With AM05, we obtain for Au2AgIn in I4/mmm a DOS near E_F (about ±0.2 eV) of 0.299 states/eV per atom and a Fermi velocity averaged over the Fermi surface of 12.53 10⁵ m/s. With PET-OMAD-S (machine-learned potential), we obtain for CuAu-I-type GaAs0.5Sb0.5 a second-order elastic constant C44 of 43.41 GPa, a ν_H of 0.247, a Vickers hardness H_V from an empirical formula of 4.941 GPa, an isotropic aggregate V_P of 4.221 km s⁻¹, an aggregate shear-wave velocity V_S of 2.447 km s⁻¹ and an elastic Debye temperature θ_D of 274.6 K. Calculations on LiCd2InS4 in I-42m with SevenNet-0 (machine-learned potential) yield a second-order elastic constant C44 of 22.96 GPa, a ν_H of 0.336, an isotropic aggregate V_P of 3.986 km s⁻¹, an aggregate shear-wave velocity V_S of 1.979 km s⁻¹ and an elastic Debye temperature θ_D of 226.8 K. Calculations on La2Rh4NiPtB2 in I4/mmm with DFT (r2SCAN) yield a theoretical density of 10.44 g cm⁻³, an average nearest-neighbor distance ⟨d_NN⟩ of 2.272 Å, an a-axis lattice constant of 6.070 Å, a c-axis length of 8.329 Å, a mean bond length at the Pt site for 2-fold coordination of 2.170 Å and a mean bond length at the Ni site for 2-fold coordination of 1.994 Å. With DFT (r2SCAN), we obtain for K2TlGaSe6 in Cm a mean atomic volume of 30 A^3/atom. Calculations on LaFe2SiP in I4mm with vdW-DF2 yield a formation energy per atom of -0.7 eV per atom. With rigid-ion Morse (force field), we obtain for Ba2GeO4 in Ama2 (remark: without LO-TO splitting) a highest-frequency Γ mode without LO–TO splitting of 874 cm-1. With DFT (PBEsol), we obtain for Ca4B2O6BrCl in P3m1 a second-order elastic constant C13 of 31.19 GPa, a second-order elastic constant C33 of 84.55 GPa, a second-order elastic constant C44 of 17.43 GPa, a ν_H of 0.299, an isotropic aggregate V_P of 5.856 km s⁻¹ and an aggregate shear-wave velocity V_S of 3.135 km s⁻¹.